Computed values

1. cubic diamond (carbon), N_{C}-Al_{C} pair, charge +1, spin 1/2, about Cs symmetry, nucleus: C with 4 C at 1.53 to 1.54 Å, 2.37 Å from the atom with the most spin, mean of 2 alike: DD-PBE0 on HSE06 geometries (remark: probably depends on the cell's size) carbon-13 contact hyperfine coupling 6.65 MHz, dipolar ¹³C hyperfine coupling constant T (A∥ = a_iso + 2T) 3.86 MHz, local spin population from Voronoi analysis 0.025 electrons
2. 4H-silicon carbide (space group P63mc, #186), Be_{Si}, 4H polytype, charge -1, spin 1/2, on the hexagonal site of Si, about Cs symmetry, nucleus: C with 1 Be at 1.83 Å and 3 Si at 1.84 to 1.85 Å, 3.23 Å from the atom with the most spin: r²SCAN on HSE06 geometries (remark: in a test radical the isotropic part was over 25% off the all-electron value) carbon-13 contact hyperfine coupling 9.95 MHz, dipolar ¹³C hyperfine coupling constant T (A∥ = a_iso + 2T) 3.68 MHz